Computed values

epitaxial SrHfO₃ deposited on Ge (100), with 0 added O atoms by r2SCAN+rVV10 (remark: an idealized interface; not checked against measurements) => inverse interfacial capacitance density including ionic relaxation 8.6 m²/F, interface contribution to EOT (relaxed ions) 3.0 Å
P63mc BeO(10-10) on Pm-3m RuAl(100) by r2SCAN+rVV10 (remark: an idealized interface; this method failed its lab check) => inverse interfacial capacitance density including ionic relaxation -1.2 m²/F, interface contribution to EOT (relaxed ions) -0.4 Å